DFT results

- bare Ru(0001), reaction RuO4 → RuO3* + O* (dissociative adsorption), 1.01 nm² cell: r2SCAN+rVV10 (remark: not checked against measurements) E(product, best site found) − E(separated reactants) -6.00 eV